{"formula": "In4PAsSb2", "sg": "P-4m2", "case": "Pb_In (next to 2 P and 2 Sb), 1 in every 16 substituted", "xc": "DFT (r2SCAN)", "lattice constant a [Å]": 4.466, "lattice constant c [Å]": 12.60, "mean distance from the doped site to its 4 nearest neighbours [Å]": 2.847, "change in volume per atom [%]": 1.247}